Relaxed structures from a DFT study of the aqueous cleavage of the Si-H bond of SiH-H on an edge of a ten-atom cage cut from silicon and capped with H, as on a (100) face (a cluster model of silicon) by HF with H3O⁺; 3 further explicit waters, its parts already together

They can include metastable forms and fragments. Learned potentials proposed many of the starting structures.

The reactants' complex (1 F, 26 H, 4 O and 10 Si atoms, charge +1, singlet), relaxed in B3LYP-D4 in a continuum of water:
41
pbc="F F F"
Si -3.297 -1.169 -2.931
Si -2.609 -2.933 -1.542
Si -3.118 -2.388 0.684
Si -1.986 -0.426 1.299
Si -2.623 1.343 -0.105
Si -2.162 0.8 -2.342
Si 0.145 0.441 -2.584
Si 0.84 -1.29 -1.16
Si -0.293 -3.258 -1.758
Si 0.325 -0.749 1.064
H 0.788 -1.842 1.964
F 1.769 2.119 3.859
O 0.904 3.309 1.766
O 3.369 0.449 3.338
O 4.008 0.683 0.72
O 2.501 2.813 -0.014
H -3.012 -1.502 -4.355
H -4.767 -0.967 -2.794
H -3.326 -4.183 -1.929
H -4.588 -2.195 0.831
H -2.712 -3.503 1.585
H -2.302 -0.079 2.716
H -1.862 2.568 0.277
H -4.073 1.64 0.059
H -2.592 1.918 -3.232
H 0.881 1.696 -2.259
H 0.462 0.093 -3.997
H 2.315 -1.483 -1.291
H 0.036 -3.626 -3.164
H 0.141 -4.378 -0.878
H 1.036 0.494 1.448
H 2.48 1.353 3.619
H 1.209 2.83 2.6
H 0.025 2.957 1.534
H 1.612 3.062 0.944
H 3.604 0.488 2.371
H 3.001 -0.437 3.49
H 4.956 0.861 0.603
H 3.833 -0.114 0.191
H 2.041 2.596 -0.843
H 3.044 2.012 0.216

The products' complex (1 F, 26 H, 4 O and 10 Si atoms, charge +1, singlet), relaxed in B3LYP-D4 in a continuum of water:
41
pbc="F F F"
Si -3.243 -2.18 -1.726
Si -1.976 -0.846 -3.183
Si 0.034 -1.947 -3.687
Si 1.247 -2.332 -1.711
Si -0.024 -3.624 -0.215
Si -2.05 -2.536 0.265
Si -1.619 -0.465 1.284
Si -0.311 0.858 -0.147
Si -1.485 1.206 -2.154
Si 1.677 -0.262 -0.695
H 1.731 3.979 -1.581
F 2.54 -0.558 0.691
O 1.897 -0.356 3.411
O 2.891 2.992 1.254
O -0.939 2.766 3.247
O 1.575 2.184 3.324
H -3.546 -3.485 -2.376
H -4.536 -1.505 -1.421
H -2.737 -0.6 -4.442
H -0.248 -3.255 -4.34
H 0.851 -1.127 -4.623
H 2.542 -3.004 -2.017
H 0.75 -3.834 1.04
H -0.295 -4.957 -0.819
H -2.856 -3.385 1.19
H -2.902 0.241 1.554
H -0.925 -0.673 2.583
H 0.005 2.169 0.483
H -0.676 2.053 -3.072
H -2.747 1.933 -1.844
H 2.577 0.592 -1.512
H -1.223 3.132 2.393
H 2.059 2.502 2.483
H 1.07 -0.817 3.625
H 2.095 -0.604 2.488
H 2.356 3.138 0.455
H 1.798 3.236 -1.734
H 0.586 2.425 3.261
H -1.169 3.446 3.902
H 3.557 2.337 0.991
H 1.668 1.16 3.373
